r²SCAN+rVV10 predicts that CsPbHgCl5 (space group C2/c) has an average Bader volume of Cs of 38.6 Å3, an average Bader volume of Pb of 24.5 Å3, an average Bader volume of Hg of 25.5 Å3 and an average Bader volume of Cl of 35.3 Å3.